Al(SO4)F (space group Pnma); HSE06 hybrid DFT; net moment 0.0 μB/atom
Cs2HgF4 (space group I4/mmm); r²SCAN+rVV10; net moment 0.0 μB/atom
TiCl3 (space group C2/c); r²SCAN+U; net moment 0.2 μB/atom
LiIrSiO4 (space group P4122); r2SCAN meta-GGA; net moment 0.0 μB/atom